compound, symmetry, system, theory, result
MgCdHg₂Se₄, "P3m1, trigonal", -, PET-OMAD-S+D3(BJ) (machine-learned potential), lowest optical phonon at the zone centre (negative if imaginary) 13.22 cm⁻¹
B2 ZnMn, "Pm3̄m, cubic", -, PBEsol+DMFT, largest lasting moment of a d shell in the paramagnet 3.277 μB; largest instantaneous moment of a d shell 3.448 μB
Sc₂GaAlN₄, "P4/mmm, tetragonal", at 3 GPa, PET-OMAD-S+D3(BJ) (machine-learned potential), volume 9.8 Å³/atom
PbFe₂S₄, "I4/m, tetragonal", -, r2SCAN, hole mass (harmonic mean over directions) 0.763 m_e; largest spin moment on one atom 3.320 μB